Calculated properties

a-Ga₁₂As₃₃Se₅₅ / DFT-r2SCAN (remark: a learned potential made the glass) / static dielectric constant: 14.6